DFT results

Calculations on theta-Ga$_{2}$Cu (space group P4/mmm) (at the r2SCAN equilibrium geometry) with HSE06 yield a resistivity–mean free path product for transport along a, constant-λ approximation of 8.95 ×10⁻¹⁶ Ω m², a ρ₀λ product along c (constant mean free path approximation) of 13.4 ×10⁻¹⁶ Ω m² and a resistivity times electron mean free path (same λ for all states, from the directional mean of the conductivity) of 10.1 ×10⁻¹⁶ Ω m². Calculations on the Mo monomer on Cu(111) with a quarter of the first-layer atoms replaced by Sb with RPBE (remark: the same calculation in r2SCAN+rVV10 missed its lab check on metal adatoms; functionals disagree on its spin; the added element's arrangement is assumed) yield an adsorption energy relative to the free atom (negative = bound) of -2.043 eV. With r2SCAN with HSE06 band edges, we obtain for Be on Si's site in β-Si3N4 (space group P63/m) (remark: the host's gap may be too narrow) a (0/−) acceptor level above the valence band of 1.00 eV, a (0/−) acceptor level below the conduction band of 4.77 eV, a (−/2−) double acceptor level above the valence band of 1.76 eV and a (−/2−) double acceptor level below the conduction band of 4.01 eV. Calculations on the reaction O-H* + Hf(OtBu)4 → O-Hf(OtBu)3* + tBuOH (Hf(OtBu)4 = tetrakis(tert-butoxo)hafnium) at a full inhibitor layer of trimethoxy(propyl)silane (bound by Si(nPr)(OMe)3 + H* → SiC5H13O2* + CH4O; 2.5 per nm²) on amorphous HfO2 with 6.7 OH per nm² (1.19 nm² cell, gas at 10 Pa) with transition-state theory on rev-vdW-DF2//r2SCAN+rVV10 (remark: not checked against measurements; crowded by its periodic images; from a constrained structure, not a true saddle; one patch of a glass that a learned potential made; the final products' energy is unknown; with estimated vibrations) yield a lg(r$_{net}$ / s⁻¹) per site, competing pathways excluded, T = 150 °C of -55.9, a lg(r$_{net}$ / s⁻¹) per site, competing pathways excluded, T = 250 °C of -46.8 and a lg(r$_{net}$ / s⁻¹) per site, competing pathways excluded, T = 350 °C of -40.6. With HSE06, we obtain for the zinc interstitial (Zn$_\text{i}$) in dysprosium sesquioxide (Dy$_{2}$O$_{3}$) (space group Ia$\bar{3}$) (chemical potentials referenced to the elemental phases) (remark: a lower state may be missing; the guest's 4f shell is frozen; not checked against measurements) a formation energy ΔE$_{f}$ with the Fermi level at the center of the bandgap of 1.83 eV, a lowest-formation-energy charge state at midgap of 2 e, a formation energy in the +2 charge state with the Fermi level at the valence band maximum of -3.64 eV, a formation energy in the 0 charge state with the Fermi level at the valence band maximum of 4.91 eV, a formation energy in the -1 charge state with the Fermi level at the valence band maximum of 9.74 eV and a formation energy in the -2 charge state with the Fermi level at the valence band maximum of 14.97 eV. Calculations on a Ge atom (bonded to 1 H at 1.53 Å, 2 Si at 2.34 to 2.41 Å and 1 Ge at 2.47 Å; 0.5 Å into the Si0.5Ge0.5 from the interface) in a stack of SiO$_{2}$ on unstrained Si$_{0.5}$Ge$_{0.5}$(001) with PBEsol ΔSCF on HSE06 geometries (remark: atoms' shifts narrowly missed their lab check; one small model of the interface; the alloy is an ordered stand-in) yield a Ge 2p BE shift (reference: mean peak position inside the Si$_{0.5}$Ge$_{0.5}$) of 0.21 eV, an initial-state Ge 2p binding-energy shift with respect to the average line position in the Si$_{0.5}$Ge$_{0.5}$ interior of -0.07 eV and a core-hole screening contribution to the Ge 2p shift with respect to the average line in the interior of the Si$_{0.5}$Ge$_{0.5}$ of 0.28 eV. Calculations on the etch step F2(g) → F (on a further Si) + F (on its neighbour Si and the site's own Si), with the surface's Si-Si (the named bond) parted (the first reaction of F2 near the Si-Si back bond of (*Si)2(*SiF)SiF) on Si(100)(2×1)-F, one F atop each dimer atom (simulation cell with a 1.18 nm² cross-section parallel to the surface) with r2SCAN+rVV10 yield a ΔZPE of adsorption before reaction of 0.01 eV and a change in zero-point energy from the separated reactants to the product of 0.06 eV. With transition-state theory on rev-vdW-DF2//r2SCAN+rVV10, we obtain for the reaction CHO2* + H* → HCOOH at a full inhibitor layer of HCOOH (bound by HCOOH + OH* → CHO2* + H2O; 4.5 per nm²) on a-Al$_{2}$O$_{3}$ (7.2 OH/nm²) (cell footprint 1.11 nm²) (remark: r2SCAN+rVV10 missed its lab check on layers' densities and losses; one patch of a glass that a learned potential made; other bonds change too; the slab has a lower form) a k$_{B}$ T² d ln k$_{fwd}$/dT at 250 °C of 0.96 eV, a log10 of the forward reaction rate constant in s⁻¹, T = 250 °C of 4.2 and a log10 of the rate constant of the reverse reaction in s⁻¹ at 250 °C of 12.5.